DFT results

When the B_Ga–Li_Ga complex in wurtzite GaN (charge -2, C1 symmetry, atom: the defect's B, with 4 N as neighbours) is calculated with r2SCAN (remark: further local modes may be missing), the ωE (stiffest axis, all other atoms clamped) is 721 1/cm, the ν̃_E (intermediate-stiffness axis, all other atoms fixed) is 582 1/cm and the ν̃_E (softest axis, all other atoms fixed) is 559 1/cm.

When the B_C–S_C complex in 4H-SiC (4H polytype, charge 0, C1 but nearly Cs symmetry, atom: the defect's B, with 4 Si as neighbours) is calculated with r2SCAN, the ωE (stiffest axis, all other atoms clamped) is 861 1/cm, the ν̃_E (intermediate-stiffness axis, all other atoms fixed) is 820 1/cm and the ν̃_E (softest axis, all other atoms fixed) is 778 1/cm.

When the N_O–Hᵢ complex in theta-Al₂O₃ (charge 0, at a 3-fold site of O, Cs symmetry, atom: the defect's H, with 1 N as neighbours) is calculated with r2SCAN, the ωE (stiffest axis, all other atoms clamped) is 3444 1/cm, the ν̃_E (intermediate-stiffness axis, all other atoms fixed) is 957 1/cm and the ν̃_E (softest axis, all other atoms fixed) is 744 1/cm.